Simulation summary

When the (100) PtNiAl2 surface in I4/mmm, no. 139 (d_slab = 10.4 Å) is calculated with SevenNet-0 (machine-learned potential), the surface energy is 1.01 J/m².
When BaSO3 in P21/m, no. 11 is calculated with DFT-PBEsol, the mean distance from S to its 3 nearest neighbours is 1.542 Å.
We ran DFT-PBE on NaLiNb2O6 in R3 and found that its volume is 11.8 Å³ per atom.
We ran DFT-PBEsol on NbC in Immm, no. 71 and found that its density is 7.918 g/cm³, its mean distance to the nearest neighbour is 2.223 Å and its mean distance from Nb to its 6 nearest neighbours is 2.224 Å. As measured, NbC (cubic, Fm-3m) has a density of 7.82 g/cm³ (theoretical (fully dense)).